{"compound": "CrB-type SrGe", "method": "GGA-PBEsol", "density of states within about 0.2 eV of the Fermi level [states/eV per atom]": 0.396, "mean Fermi velocity [10⁵ m/s]": 4.234}
{"compound": "TaPt", "space_group": "P4/nmm", "method": "WC", "remark": "doubtful: it includes the strain energy of another functional's geometry", "formation energy [eV per atom]": -0.62}
{"compound": "rhombohedral Ge₇Si₅C₂", "space_group": "R3m, #160", "method": "HSE", "density of states within about 0.4 eV of the Fermi level [states/eV per atom]": 0.044}
{"compound": "hexagonal yttrium platinum arsenide (Y₂PtAs₂)", "space_group": "P6₃mc, #186", "system": "(11-20)-oriented surface, 8.5 Å slab", "method": "PET-OMAD-S (machine-learned potential)", "surface energy [J/m²]": 1.31}
{"compound": "cubic Laves phase YbRh₂", "system": "neutral Rh-on-Yb antisite defect (Rh_Yb), 24-atom supercell", "method": "HSE", "density of states within about 0.4 eV of the Fermi level [states/eV per atom]": 0.756, "spin polarisation near the Fermi level [%]": -7.54, "largest spin moment on one atom [μB]": 1.158}
{"compound": "trigonal InGa₂P₂As", "space_group": "P3m1, #156", "system": "C replacing As (C_As) (site 2 of 2), 1 out of 6", "method": "GGA-PBEsol", "remark": "doubtful", "substitution energy [eV]": 2.72}
{"compound": "tetragonal intermetallic Ti₅Ru₄Cu", "space_group": "P4/m, #83", "method": "GGA-PBEsol", "elastic constant C33 [GPa]": 379.9, "elastic constant C44 [GPa]": 86.25, "Poisson's ratio (Hill average)": 0.322, "longitudinal speed of sound in a polycrystal [km/s]": 6.262, "transverse speed of sound in a polycrystal [km/s]": 3.211, "elastic Debye temperature [K]": 443.3}
{"compound": "Pd3NiSb8", "space_group": "R-3", "system": "(0001) surface, 11.1 Å film", "method": "OFR2", "density of states within about 0.2 eV of the Fermi level [states/eV per atom]": 0.430}
{"compound": "tetragonal intermetallic Ba₄Mg₅Y", "space_group": "P4/mmm, #123", "system": "(1 1 0)-oriented surface, 11.6 Å slab", "method": "HSE", "density of states within about 0.2 eV of the Fermi level [states/eV per atom]": 0.944}
{"compound": "orthorhombic intermetallic SrPdAuSn₂", "space_group": "Cmme, #67", "system": "Sb replacing Sn (Sb_Sn) (4-fold site), 1 out of 12", "method": "r²SCAN", "density of states within about 0.4 eV of the Fermi level [states/eV per atom]": 0.406}
{"compound": "Cd6S5Se", "space_group": "Cm", "method": "GGA-PBEsol", "volume [Å³ per atom]": 25.4}
{"compound": "trigonal TaSnS₂Se₂", "space_group": "P-3m1, #164", "system": "neutral Sn-on-Ta antisite defect (Sn_Ta), 24-atom cell, μi = μi(pure element)", "method": "revTPSS", "remark": "doubtful: it includes the strain energy of another functional's geometry", "formation energy [eV]": 1.80}
{"compound": "LiAlO2", "space_group": "I41/amd", "system": "(110) surface, 6.9 Å film", "method": "HSE", "surface energy [J/m²]": 2.13}
{"compound": "BaNiO3", "space_group": "P63mc", "method": "HISS", "calculated widest gap near the Fermi level [eV]": 4.013, "calculated gap between filled and empty levels [eV]": 4.013}
{"compound": "YWO4", "space_group": "Cmmm", "system": "(010) surface, 10.3 Å film", "method": "r²SCAN", "mean distance to the nearest neighbour [Å]": 1.994, "distance between the film's outermost nuclei [Å]": 9.341, "shortest distance between two atoms [Å]": 1.889}
{"compound": "orthorhombic intermetallic Zr₂CoRh₂Ni₃", "space_group": "F222, #22", "method": "GGA-PBEsol", "density of states within about 0.4 eV of the Fermi level [states/eV per atom]": 0.891, "spin polarisation near the Fermi level [%]": -27.45, "largest spin moment on one atom [μB]": 0.993, "energy of mixing from Zr2Rh3Ni3 and Zr2Co3Ni3 in the Pmmm structure [meV/atom]": 6.103}
{"compound": "monoclinic Rb₂TaF₂Br₄", "space_group": "C2/m, #12", "system": "(1 1 0)-oriented surface, 17.8 Å slab", "method": "HSE", "work function [eV]": 3.81}
{"compound": "Hg2Zn3SeTe4", "space_group": "R3m", "system": "(11-20) surface, 4.4 Å film", "method": "HSE", "mean distance to the nearest neighbour [Å]": 2.568, "distance between the film's outermost nuclei [Å]": 2.997, "shortest distance between two atoms [Å]": 2.411}
{"compound": "tetragonal intermetallic Mg₅Rh₄Pd", "space_group": "P4/mmm, #123", "system": "(1 1 0)-oriented surface, 8.8 Å slab", "method": "r2SCAN+rVV10", "remark": "doubtful", "density of states within about 0.2 eV of the Fermi level [states/eV per atom]": 0.507}
{"compound": "NiAs-type SnCu", "space_group": "P6₃/mmc, #194", "system": "Mg replacing Sn (Mg_Sn), 1 out of 16", "method": "r²SCAN", "density of states within about 0.4 eV of the Fermi level [states/eV per atom]": 0.312}
{"compound": "orthorhombic HfSn₂GeO₈", "space_group": "Immm, #71", "system": "(0 0 1)-oriented surface, 10.0 Å slab", "method": "LAK", "remark": "doubtful: it includes the strain energy of another functional's geometry", "surface energy [J/m²]": 1.37}
{"compound": "rhombohedral intermetallic Ti₄Pt₃", "space_group": "R-3, #148", "method": "optB88-vdW", "density of states within about 0.4 eV of the Fermi level [states/eV per atom]": 1.071}
{"compound": "monoclinic LiFeSi₂O₆", "space_group": "C2/c, #15", "system": "(0 0 1)-oriented surface, 9.9 Å slab", "method": "rigid-ion Morse (force field)", "remark": "not the ground state", "surface energy [J/m²]": 2.29}
{"compound": "orthorhombic europium gold zinc germanide (EuAuZn₂Ge)", "space_group": "Fmm2, #42", "method": "GGA-PBEsol", "net magnetic moment [μB per atom]": 1.36}
{"compound": "orthorhombic Cs₄Ca₂Cl₄I₃Br", "space_group": "Amm2, #38", "method": "GGA-PBEsol", "volume [Å³ per atom]": 38.7}
{"compound": "tetragonal rubidium strontium antimonide (RbSrSb)", "space_group": "P4/nmm, #129", "system": "(1 0 0)-oriented surface, 5.6 Å slab", "method": "DFT-LDA", "calculated smallest direct gap [eV]": 0.826}
{"compound": "IrBiSe", "space_group": "P21/c", "system": "(010) surface, 9.5 Å film", "method": "GGA-PBEsol", "surface energy [J/m²]": 1.11}
{"compound": "Mn3GeSn2", "space_group": "P6/mmm", "method": "PBEsol+DMFT", "largest lasting moment of a d shell in the paramagnet [μB]": 2.454, "largest instantaneous moment of a d shell [μB]": 2.931}
{"compound": "tetragonal GeS₂", "space_group": "P4₂/nmc, #137", "method": "B1WC", "calculated widest gap near the Fermi level [eV]": 2.281, "calculated gap between filled and empty levels [eV]": 2.281, "measured": "GeS2 (phase not stated): band gap 3.4 eV"}
{"compound": "CaTlTeI", "system": "isolated sheet", "method": "HSE", "remark": "doubtful", "ionization potential [eV]": 6.44}
{"compound": "monoclinic intermetallic Ag₂Cu₃Al", "space_group": "P2/m, #10", "system": "(1 1 0)-oriented surface, 9.4 Å slab", "method": "HSE12", "work function [eV]": 4.43}
{"compound": "rhombohedral CdSnAsSb", "space_group": "R3m, #160", "system": "(11-20)-oriented surface, 4.4 Å slab", "method": "r²SCAN", "mean distance to the nearest neighbour [Å]": 2.606, "distance between the film's outermost nuclei [Å]": 2.950, "shortest distance between two atoms [Å]": 2.534}